When RbCa2O6At in R-3, rhombohedral (cell parameters taken from RbSr2O6At) is calculated with DFT (PBEsol) (remark: doubtful), the static dielectric constant ε0 is 11.0.